First-principles data

AlLa2Ni4P3 in P-4m2, tetragonal, neutral lanthanum vacancy, vs. pure elements, 30 atoms/cell
functional: LDA
remark: doubtful: it includes the strain energy of another functional's geometry
formation energy E_f: 5.0 eV

As6BiK3Se12 in P-3, trigonal, neutral hydrogen interstitial, vs. pure elements, 44 atoms/cell
functional: r2SCAN+D3(BJ)-ATM
remark: doubtful: it includes the strain energy of another functional's geometry
formation energy E_f: 1.5 eV

C3Ge2Si3 in Amm2, orthorhombic, neutral carbon vacancy (site 1 of 2), vs. pure elements, 32 atoms/cell
functional: r2SCAN
remark: doubtful: it includes the strain energy of another functional's geometry
formation energy E_f: -1.4 eV

Ga3LaRh in I4mm, tetragonal, neutral lanthanum antisite on the gallium site (5-fold site), vs. pure elements, 25 atoms/cell
functional: r2SCAN+D3(BJ)-ATM
formation energy E_f: 1.2 eV

Ba2Pd6GeAs in R-3m, neutral As-on-Pd antisite, 30-atom cell, from the pure elements
functional: r2SCAN
formation energy E_f: 0.5 eV

CuGaSn2O6 in R3, neutral Ga vacancy, 40-atom cell, from the pure elements
functional: PBEsol
remark: doubtful: a missing or small moment may come from starting with too little spin, or none
formation energy E_f: 3.8 eV

InAl3B4As8 in Cm, neutral As vacancy (site 1 of 8), 48-atom cell, from the pure elements
functional: LDA
remark: doubtful: it includes the strain energy of another functional's geometry
formation energy E_f: 1.4 eV

NScZr3 in Pm-3m, cubic, neutral scandium vacancy, vs. pure elements, 35 atoms/cell
functional: HSE06
remark: doubtful: it includes the strain energy of another functional's geometry
formation energy E_f: 2.4 eV

BRh2RuSc in P4/mmm, tetragonal, neutral hydrogen interstitial, vs. pure elements, 30 atoms/cell
functional: BEEF-vdW
remark: doubtful: it includes the strain energy of another functional's geometry
formation energy E_f: -0.2 eV

AuBr2Se6 in P-1, triclinic, neutral selenium antisite on the bromine site, vs. pure elements, 27 atoms/cell
functional: rVV10
formation energy E_f: 1.0 eV

Zr4Sn2CN in P-3m1, neutral Sn-on-Zr antisite (next to 3 C), 32-atom cell, from the pure elements
functional: r2SCAN
formation energy E_f: 4.5 eV

AlPt3Sc2 in R-3m, rhombohedral, neutral oxygen interstitial, vs. pure elements, 24 atoms/cell
functional: PBEsol
formation energy E_f: -2.9 eV